Computed values

With r²SCAN, we obtain for tetragonal HfMnGa2 (P4/mmm) a per-atom electron population of the occupied Ga(4p) states of 2.3 and an EF-referenced center of mass of the occupied Ga 4p partial DOS of -3.49 eV.
Calculations on V4W3Cr2 (C2/m) with r²SCAN yield an elastic constant C44 of 118 GPa, an elastic constant C55 of 51.7 GPa, an elastic constant C66 of 60.3 GPa, an elastic constant C15 of -8.5 GPa, an elastic constant C25 of 8.2 GPa and an elastic constant C35 of -13.4 GPa.
With r²SCAN, we obtain for monoclinic LaMg11Rh (C2/m) a bulk modulus B of 46 GPa.
Calculations on trigonal ordered MgTe0.5S0.5 (P3m1) with HSE06 yield a theoretical minimum direct band gap of 2.40 eV, a theoretical band gap with SOC of 2.11 eV and a theoretical smallest same-k valence-to-conduction gap with SOC of 2.11 eV.
Calculations on monoclinic Ca4BiSbI2 (P2/m) with r2SCAN+rVV10 yield an effective hole mass parallel to b of 0.62 mₑ, a hole effective mass along c of 1.2 mₑ and an effective hole mass mh along the reciprocal axis a* of 2.0 mₑ.
Calculations on TcBe22 (Fd-3m) with r²SCAN yield an Im ε_inter at ħω = 3 eV of 18 and an Im ε_inter at ħω = 5 eV of 9.8.
With r²SCAN, we obtain for cubic CaGa2O4 (Fd-3m) a me* (DOS) of 0.32 mₑ, an effective conduction band density of states (300 K) of 4.5e+18 per cm³, an energy of the next conduction band above the lowest one of 2.85 eV, a hole eff. mass of 5.3 mₑ, a valence-band density-of-states effective mass of 14 mₑ and a 300 K effective density of valence-band states NV of 1.3e+21 per cm³.
With r²SCAN, we obtain for tetragonal Ti2Mn3Al (P4/mmm) a mean Ti Bader volume of 11.2 Å^3, a mean Mn Bader volume of 17.3 Å^3 and a mean Al Bader volume of 13.2 Å^3.
Calculations on FrKAt2 (R-3m) with HSE06 yield a theoretical Eg of 3.76 eV.
With HSE06, we obtain for cubic K2LiEuI6 (Fm-3m) a theoretical Eg of 0.27 eV.
With r²SCAN, we obtain for Ba3InZr2O9 (P-3m1) a plasma frequency of 1.44 eV, a vF,rms of 1.58 ×10⁵ m/s, a product of resistivity and mean free path of 40.1 ×10⁻¹⁶ Ω m², a minimum plasma frequency of 1.36 eV, a Drude plasma energy (maximum over directions) of 1.48 eV and a ρ × λ (best axis) of 38.8 ×10⁻¹⁶ Ω m².
Calculations on orthorhombic Sr2Pt2Al (Fdd2) with r²SCAN yield a per-atom electron population of the occupied Pt(5d) states of 9.3, an EF-referenced center of mass of the occupied Pt 5d partial DOS of -3.25 eV, a per-atom electron population of the occupied Al(3p) states of 2.6 and an EF-referenced center of mass of the occupied Al 3p partial DOS of -2.70 eV.